Calculated properties

SOGGA gives the lanthanum palladium arsenide LaPdAs [P6̄m2, no. 187] a c13 of 57.01 GPa, a c33 of 137.5 GPa, a c44 of 40.43 GPa, an isotropic Poisson ratio (VRH) of 0.312, an aggregate compressional wave velocity VP of 4.496 km/s and a vt (polycrystal) of 2.350 km/s.
DFT-PBEsol gives the barium manganese bismuth oxide Ba₃MnBi₂O₉ [P3̄m1, no. 164] a c13 of 89.66 GPa, a c33 of 219.2 GPa, a c44 of 82.17 GPa, a maximum atom-resolved spin moment of 2.662 μ_B, an isotropic Poisson ratio (VRH) of 0.269 and an aggregate compressional wave velocity VP of 5.450 km/s.
DFT-r2SCAN gives Cu2Cr3SbS8 [R-3m] a c13 of 59.94 GPa, a c33 of 175.8 GPa, a c44 of 43.60 GPa, a maximum atom-resolved spin moment of 2.864 μ_B, an isotropic Poisson ratio (VRH) of 0.288 and an aggregate compressional wave velocity VP of 5.929 km/s.
r2SCAN+rVV10 predicts that Sr₂SBr₂ [R3̄m, no. 166] has a c13 of 11.53 GPa, a c33 of 24.66 GPa, a c44 of 7.59 GPa and an isotropic Poisson ratio (VRH) of 0.271.